Calculated properties

We ran rev-vdW-DF2 on r²SCAN+rVV10 geometries on the reaction Ti-O + HCl → Ti-Cl + H-O of one molecule with one Ti-O bond in TiO2 in the amorphous state (lowest found in a search over such bonds) (remark: the same calculation in r2SCAN+rVV10 missed its lab check on reaction energies; a learned potential made the glass; the search is unsure in glasses with a metal; the attacked bond doesn't fully break) and found that its reaction energy ΔE referenced to the isolated molecule and the bare glass, negative if favorable is -0.36 eV. We ran optB88-vdW//rev-vdW-DF2 on scission of surface-bound Ru(CO)3 into surface-bound Ru(CO)2 and CO on the Al/Ru termination of RuAl(110) (remark: this method puts whole depositions too far uphill) and found that its reaction energy with each species adsorbed separately is -0.30 eV. We ran optB88-vdW//rev-vdW-DF2 on the reaction C2H6* → C2H5* + H* on Al/Cu-terminated θ-CuAl2(101) (remark: not checked against measurements) and found that its reaction energy with each species adsorbed separately is 0.21 eV. When the reaction Si-O + HBr → Si-Br + H-O of one molecule with one Si-O bond in fluorosilicate glass (SiOF) with 7% F (modelled as Si36F8O68) (at one 1.63 Å bond picked for a low product, with the attacked Si bonded to 4 O, and the leaving O to 2 Si at an angle of 128° to the bond) is calculated with rev-vdW-DF2 on r²SCAN+rVV10 geometries (remark: the same calculation in r2SCAN+rVV10 missed its lab check on reaction energies; the glass is a bond-switching model), the reaction energy ΔE referenced to the isolated molecule and the bare glass, negative if favorable is -0.27 eV. When the reaction O-Hf(OiPr)3* → O-Hf(OH)(OiPr)2* + MeCH=CH2 (alkene elimination; following O-H* + Hf(OiPr)4 → O-Hf(OiPr)3* + iPrOH; the grafted Hf is bonded to one O and one OH of the surface) on α-cristobalite SiO2(101) with 4.9 single silanols per nm² (1.63 nm² cell) is calculated with HSE06-D3(BJ)//r²SCAN+rVV10 with a ωB97M-V cluster correction (remark: not checked against measurements), the reaction energy to the separated products is 0.97 eV, the reaction energy to the adsorbed products, before desorption is 0.44 eV and the ΔE_des (gaseous product) is 0.53 eV. We ran optB88-vdW//rev-vdW-DF2 on the dissociation of adsorbed BH3 into adsorbed BH2 and H on B-precovered Ir(111) (21.3 B atoms per nm²) (1.03 nm² cell) (remark: not checked against measurements; the surface itself rearranges; the layer rearranges into a higher form than its reference, and a lower one may exist; the search may have missed a lower arrangement of the layer) and found that its reaction energy with each species adsorbed separately is -0.90 eV. When the etch step (*Ge)SiI3 + I(g) → *Ge• + SiI4(g) (I• breaking the last Si-Ge back bond, from the Si side) on H-terminated Ge(111) with one H per top-layer Ge atom (1.25 nm² cell) is calculated with HSE06-D3(BJ)//r²SCAN+rVV10 (remark: not checked against measurements; its electronic state is in doubt; without the halogen atom's spin-orbit coupling), the reaction energy from the separated reactants to the separated products is 0.32 eV and the ΔE from separated reactants to adsorbed products, prior to desorption is -0.42 eV. When scission of surface-bound CH3NCH into surface-bound CH3N and CH on the Co/Si termination of CoSi2(110) is calculated with optB88-vdW//rev-vdW-DF2 (remark: not checked against measurements), the reaction energy with each species adsorbed separately is -0.44 eV. When the reaction CH3CH2CH2* → CH3CHCH2* + H* on Al-terminated NiAl(100) is calculated with RPBE//rev-vdW-DF2 (remark: not checked against measurements), the reaction energy with each species adsorbed separately is -0.16 eV. When the etch step *RuCl2 + *Cl → RuCl3(g) (the Ru is an adatom, and takes Cl from the terrace) on Ru(10-10) + 1.1 Cl nm⁻² (terrace) (0.92 nm² cell) is calculated with r²SCAN+rVV10 (remark: not checked against measurements; its electronic state is in doubt; r2SCAN+rVV10's magnetism here may be an artefact; the open-shell product is less sure), the reaction energy to the separated products is 7.30 eV. When the reaction Zr(cyclo[CCHCHCHCH])CpCl2* → ZrCpCl2* + cyclo[CCHCHCHCH]* on Al-terminated D023-ZrAl3(110) is calculated with RPBE//rev-vdW-DF2 (remark: this method puts whole depositions too far uphill), the reaction energy with each species adsorbed separately is -0.34 eV. We ran RPBE//rev-vdW-DF2 on the reaction CH3Cl* → CH3* + Cl* on Cu(111) (remark: not checked against measurements) and found that its reaction energy with each species adsorbed separately is -0.44 eV. When SiHCl3* dissociating to SiHCl2* + Cl* on Co/Si-terminated CoSi(100) at 2.6 acac/nm² (1.56 nm² cell, acac: acetylacetonate) is calculated with r²SCAN+rVV10//rev-vdW-DF2 (remark: not checked against measurements; the slab's lower magnetic state isn't used), the reaction energy with each species adsorbed separately is -0.78 eV. We ran RPBE//r²SCAN+rVV10 on the reaction GaCH3* → Ga* + CH3* (decomposition of an adsorbed fragment; the group's CH3 moves to a surface Ge atom that is two bonds from its site) bridging the two atoms of one dimer (Si and Si) on otherwise adsorbate-free Si0.5Ge0.5(001) 2×1 surface, epitaxially strained to Si (−2.0%) (2.36 nm² cell) (remark: not checked against measurements; one random arrangement of the alloy; the initial surface has a lower form; the surface rearranged as it relaxed) and found that its reaction energy ΔE is -0.71 eV and its reaction energy for forming the product at the most favorable site found is -0.98 eV. When CH3N(CH2)CHC(CH2)O* → CH3N(CH)CHC(CH2)O* + H* on the Ni/Si-terminated NiSi(010) surface (lattice parameters b < a < c) is calculated with r²SCAN+rVV10//rev-vdW-DF2 (remark: not checked against measurements), the reaction energy with each species adsorbed separately is 0.29 eV. We ran RPBE//rev-vdW-DF2 on the reaction Rh(EtCp)(cod)* → Rh(cyclo[CCH2CH2CHCHCH2CH2CH])(EtCp)* + H* on Rh(100) (cod: 1,5-cyclooctadiene) (remark: this method puts whole depositions too far uphill; an adsorbed state has a lower form, perhaps behind a barrier; an adsorbate's ring lies on the surface, and has nearly left its metal) and found that its reaction energy with each species adsorbed separately is -0.84 eV.